Simulation summary

When the NV⁻ center in diamond with 3.55% ¹³C under (−1.5, +1.5, 0)% strain is calculated with PBE (216 sites) and PyCCE, the a_iso(¹³C) at C1 is 126 MHz, the nuclear-spin memory qubits per defect center is 1.26, the effective transverse relaxation time T2* is 0.433 µs and the T2,echo is 0.283 ms.